Q: What does HSE give for CaY(BO<sub>3</sub>)<sub>2</sub> in #148?
A: The computed band gap is 0.0 eV.

Task: estimate the GW (G0W0 from r2SCAN) result for BaSi<sub>6</sub>N<sub>8</sub> in #44.
Answer: computed band gap 5.2 eV